{"compound": "zinc monoxide", "space_group": "No. 160", "system": "(112̄0) facet, t_film = 8.1 Å", "method": "PBEsol", "E_surf [J m-2]": 1.05}
{"compound": "W2Mo5", "space_group": "I4/mmm", "system": "(101) surface, 9.3 Å film", "method": "vdW-DF3-opt1", "remark": "doubtful", "density of electronic states g(E) within roughly 0.2 eV on either side of the Fermi level [states/eV per atom]": 0.821}
{"compound": "ScIn₆AlN₈", "space_group": "No. 12", "system": "neutral V(In) (site 1 of 3), 32-atom host supercell", "method": "RS-DDH", "computed largest energy gap near the Fermi level [eV]": 0.413, "computed highest occupied to lowest unoccupied eigenvalue gap [eV]": 0.000, "total spin moment per cell [μB]": 3, "maximum local spin moment [μB]": 0.336}
{"compound": "TaW₄Mo₃", "space_group": "No. 47", "method": "HSE06", "density of electronic states g(E) within roughly 0.4 eV on either side of the Fermi level [states/eV per atom]": 0.336}
{"compound": "AlB2-type tantalum diboride", "space_group": "No. 191", "system": "Nb(Ta), 1 of 8 replaced", "method": "LAK", "ΔE_sub [eV]": -0.39}
{"compound": "Cu₃Nb₂O₈", "space_group": "No. 2", "system": "In(Cu) (site 1 of 2), 1 of 6 replaced", "method": "PBEsol", "remark": "not the ground state; doubtful: two programs disagree under PBEsol", "density of electronic states g(E) within roughly 0.4 eV on either side of the Fermi level [states/eV per atom]": 0.263, "spin polarisation in the vicinity of the Fermi level [%]": -64.55, "total spin moment per cell [μB]": 4}
{"compound": "RuCoNi", "space_group": "C2/m", "system": "(100) surface, 15.7 Å film", "method": "SOGGA", "net magnetic moment μ [Bohr magnetons per atom]": 0.55}
{"compound": "Rh4Pt", "space_group": "I4/m", "system": "(110) surface, 8.5 Å film", "method": "r2SCAN+SOC", "density of electronic states g(E) within roughly 0.2 eV on either side of the Fermi level [states/eV per atom]": 1.579}